Calculated properties

Calculations on Al4Sb3As (space group P-43m) with r2SCAN+rVV10 yield a shear modulus of 35 GPa and an elastic modulus (E) of 87 GPa.